Computed values

r2SCAN predicts that the (001) surface of CsTeSe3 (space group P21/c) (13.1 Å film) has a calculated smallest valence-to-conduction band gap at the same k-point of 1.087 eV.
HSE06 predicts that trigonal KPtO$_{6}$I (space group P312, no. 149) has a calculated smallest valence-to-conduction band gap at the same k-point of 4.011 eV.
HSE06 gives the (100) face of orthorhombic CsO$_{2}$Cl (space group Cmcm, no. 63) (film 12.9 angstroms in thickness) a calculated smallest valence-to-conduction band gap at the same k-point of 4.235 eV.
HSE12s gives the (010) face of monoclinic Sr$_{2}$ScSbO$_{6}$ (film 8.5 angstroms in thickness) a calculated smallest valence-to-conduction band gap at the same k-point of 4.071 eV.